First-principles data

- TiN (100), bare, reaction MoO2Cl2 → MoO2Cl2* (between the inhibitors) at a full inhibitor layer of butylsilane (bound by SiH3(nBu) → SiC4H11* + ½ H2; 5.6 per nm²), 1.78 nm² cell, gas at 10 Pa: transition-state theory on rev-vdW-DF2//r²SCAN+rVV10 (remark: not checked against measurements; from a constrained structure, not a true saddle; the reference layer relaxed to a lower form; the top may be a constrained point on the way into the layer; with estimated vibrations) log10 of the net rate per site in s⁻¹, ignoring competing reactions (250 °C) -30.4, log10 of the net rate per site in s⁻¹, ignoring competing reactions (400 °C) -23.7, log10 of the net rate per site in s⁻¹, ignoring competing reactions (550 °C) -19.4
- OH-terminated monoclinic HfO2(-111) (2.3 terminal and 2.3 bridging OH nm⁻²), reaction OH* + BuSH → SBu* + H2O (BuSH = butanethiol), 1.31 nm² cell, gas at 10 Pa: transition-state theory on HSE06-D3(BJ)//r²SCAN+rVV10 (remark: r2SCAN+rVV10 missed its lab check on sticking probabilities; a lower path may exist; with estimated vibrations) log10 of the net rate per site in s⁻¹, ignoring competing reactions (150 °C) 3.8, log10 of the net rate per site in s⁻¹, ignoring competing reactions (250 °C) 4.2, log10 of the net rate per site in s⁻¹, ignoring competing reactions (350 °C) 4.0, log10 of the net rate per site in s⁻¹, ignoring competing reactions (450 °C) 3.8
- clean Ru(0001) surface, reaction Ru(tmm)(CO)3 → C7H5O3Ru* + H* (by C-H scission; Ru(tmm)(CO)3 = tricarbonyl(trimethylenemethane)ruthenium) at a full inhibitor layer of FC6H4NH2 (bound by FC6H4NH2 → C6H5NF* + ½ H2; 2.5 per nm²), less one molecule per cell,, 1.57 nm² cell, gas at 10 Pa: transition-state theory on optB88-vdW//r²SCAN+rVV10 (remark: not checked against measurements; from a constrained structure, not a true saddle; the rate leaves out the wait in a deeper state, so may be far too fast; the top may be a constrained point on the way into the layer; with estimated vibrations) log10 of the net rate per site in s⁻¹, ignoring competing reactions (150 °C) -2.0, log10 of the net rate per site in s⁻¹, ignoring competing reactions (250 °C) -2.0, log10 of the net rate per site in s⁻¹, ignoring competing reactions (350 °C) -1.9
- amorphous SiO2 surface with an OH density of 4.1 nm⁻², reaction [C8H18O3P]* + Mo(CO)6 → [C8H18O3P]Mo(CO)5* + CO at a full inhibitor layer of octylphosphonic acid (bound by OctPO3H2 + OH* → PC8H18O3* + H2O; 4.1 per nm²), 1.45 nm² cell, gas at 10 Pa: transition-state theory on r²SCAN+rVV10 (remark: not checked against measurements; a higher saddle may lie on the way; one patch of a glass that a learned potential made; the slab has a lower form; with estimated vibrations) log10 of the net rate per site in s⁻¹, ignoring competing reactions (150 °C) -32.8, log10 of the net rate per site in s⁻¹, ignoring competing reactions (250 °C) -26.6, log10 of the net rate per site in s⁻¹, ignoring competing reactions (350 °C) -22.4
- clean Cu(111) surface, reaction Ru(dmpd)2 → C14H21Ru* + H* (by C-H scission; Ru(dmpd)2 = bis(2,4-dimethylpentadienyl)ruthenium) at a full inhibitor layer of aniline (bound by aniline → C6H6N* + ½ H2; 5.4 per nm²), 1.48 nm² cell, gas at 10 Pa: transition-state theory on optB88-vdW//r²SCAN+rVV10 (remark: not checked against measurements; a surface atom is drawn up, over an unknown barrier; from a constrained structure, not a true saddle; the final products' energy is unknown; with estimated vibrations) log10 of the net rate per site in s⁻¹, ignoring competing reactions (150 °C) -32.4, log10 of the net rate per site in s⁻¹, ignoring competing reactions (250 °C) -26.4, log10 of the net rate per site in s⁻¹, ignoring competing reactions (350 °C) -22.2
- clean W(110) surface, reaction MoO2(acac)2 → MoO(acac)2* + O* (MoO2(acac)2 = bis(acetylacetonato)dioxomolybdenum) at a full inhibitor layer of aniline (bound by aniline → C6H6N* + ½ H2; 2.7 per nm²), 1.48 nm² cell, gas at 10 Pa: transition-state theory on r²SCAN+rVV10 (remark: not checked against measurements; a higher saddle may lie on the way; from a constrained structure, not a true saddle; the product can fall back, so it assumes a further step that takes 1 s; with estimated vibrations) log10 of the net rate per site in s⁻¹, ignoring competing reactions (150 °C) 0.7, log10 of the net rate per site in s⁻¹, ignoring competing reactions (250 °C) 0.5, log10 of the net rate per site in s⁻¹, ignoring competing reactions (350 °C) 0.3
- a-Si3N4 with 4.3 NH2/nm² and 4.3 NH/nm², reaction N-[C6H12BO2]* + Ru(EtCp)2 → N-Ru(EtCp)* + [C6H12BO2]EtCp (Ru(EtCp)2 = bis(ethylcyclopentadienyl)ruthenium) at a full inhibitor layer of pinacolborane (bound by HBpin + H* → BC6H12O2* + H2; 1.7 per nm²), less one molecule per cell,, 1.16 nm² cell, gas at 10 Pa: transition-state theory on rev-vdW-DF2//r²SCAN+rVV10 (remark: not checked against measurements; from a constrained structure, not a true saddle; its edge-sharing tetrahedra may be unusually reactive; one patch of a glass that a learned potential made; the final products' energy is unknown; the slab has a lower form; with estimated vibrations) log10 of the net rate per site in s⁻¹, ignoring competing reactions (150 °C) -61.1, log10 of the net rate per site in s⁻¹, ignoring competing reactions (250 °C) -49.7, log10 of the net rate per site in s⁻¹, ignoring competing reactions (350 °C) -42.0
- amorphous Al2O3 with 7.2 OH per nm², reaction O-H* + InCp → O-In* + CpH (InCp = (cyclopentadienyl)indium) at a full inhibitor layer of (dimethylamino)trimethylsilane (bound by SiMe3(NMe2) + H* → SiC3H9* + C2H7N; 2.7 per nm²), 1.11 nm² cell, gas at 10 Pa: transition-state theory on r²SCAN+rVV10 (remark: not checked against measurements; one patch of a glass that a learned potential made; the slab has a lower form; with estimated vibrations) log10 of the net rate per site in s⁻¹, ignoring competing reactions (150 °C) -3.5, log10 of the net rate per site in s⁻¹, ignoring competing reactions (250 °C) -2.8, log10 of the net rate per site in s⁻¹, ignoring competing reactions (350 °C) -2.3